Simulation summary

[DFT-PBE] InGaAsBi in Pmm2, no. 25, under biaxial strain of +1.2% in the (100) plane: longest As bond length in the first coordination shell = 2.727 angstrom, out-of-plane strain ε_⊥ for the (100) orientation = -1.087 %
[DFT (LDA)] arsenopyrite iron arsenic sulfide, under biaxial strain of -2% in the (100) plane: longest As bond length in the first coordination shell = 2.365 angstrom, out-of-plane strain ε_⊥ for the (100) orientation = 0.753 %
[DFT-PBEsol] B4NP2As in Amm2, no. 38: longest As bond length in the first coordination shell = 2.033 angstrom
[DFT-PBE] ordered In0.25Ga0.75As in Cm, no. 8, under biaxial strain of +0.8% in the (100) plane: longest As bond length in the first coordination shell = 2.646 angstrom, out-of-plane strain ε_⊥ for the (100) orientation = -0.329 %
[DFT-PBE] PbAs2S4 in Pnma: longest As bond length in the first coordination shell = 2.761 angstrom
[DFT-PBEsol] gallium aluminum arsenide Ga2AlAs3 in Imm2, no. 44: longest As bond length in the first coordination shell = 2.467 angstrom
[DFT (LDA)] Al4P3As in Amm2, -1.2% biaxial strain in the (001) plane: longest As bond length in the first coordination shell = 2.411 angstrom, out-of-plane strain ε_⊥ for the (001) orientation = 1.226 %
[DFT-PBEsol] ordered MnP0.5As0.5 in Pmn21, no. 31, under biaxial strain of +3% in the (001) plane: longest As bond length in the first coordination shell = 2.853 angstrom, out-of-plane strain ε_⊥ for the (001) orientation = -2.237 %
[DFT-PBEsol] titanium tungsten arsenide TiWAs2 in Imm2, no. 44: longest As bond length in the first coordination shell = 2.578 angstrom
[DFT-PBEsol] Ga4PAs3 in Pm, at 0.5 GPa: longest As bond length in the first coordination shell = 2.455 angstrom, volumetric change = -0.673 %
[DFT-PBE] HfZrAs2P2 in Pm, +1.2% uniaxial strain along [100]: longest As bond length in the first coordination shell = 2.961 angstrom, mean strain normal to the load axis = -0.298 %
[DFT-PBEsol] scandium tantalum indium arsenide ScTaIn2As2 in F222, no. 22: longest As bond length in the first coordination shell = 3.078 angstrom
[DFT-PBE] Ga3PAs2 in Imm2, no. 44, -1.5% [001] uniaxial strain: longest As bond length in the first coordination shell = 2.481 angstrom, mean strain normal to the load axis = 0.456 %
[DFT-PBEsol] ThCr2Si2-type Pd2BaAs2, under biaxial strain of +2.4% in the (001) plane (remark: doubtful): longest As bond length in the first coordination shell = 2.684 angstrom
[DFT-PBEsol] In3AsSb2 in Imm2, no. 44, P = 1 GPa: longest As bond length in the first coordination shell = 2.662 angstrom, volumetric change = -2.036 %
[DFT-PBEsol] ordered AlP0.25As0.25Sb0.5 in Cm, no. 8, under biaxial strain of +2% in the (100) plane: longest As bond length in the first coordination shell = 2.587 angstrom, out-of-plane strain ε_⊥ for the (100) orientation = -1.063 %